Computed values

trigonal ordered In$_{0.25}$Ga$_{0.75}$Se$_{0.5}$S$_{0.5}$ (space group P3m1), +3% uniaxial strain along [1-100], other dimensions held | r2SCAN+D4 | strain energy E$_s$: 6.499 meV per atom | uniaxial stress σ (positive in tension): 2.775 GPa
monoclinic ordered Hf$_{0.5}$Zr$_{0.5}$TiMoN$_3$ (space group Pm), +1% biaxial strain in the (001) plane | PET-OMAD-S (machine-learned potential) | strain energy E$_s$: 2.300 meV per atom | ⟨σ$_∥$⟩ (tension positive): 3.555 GPa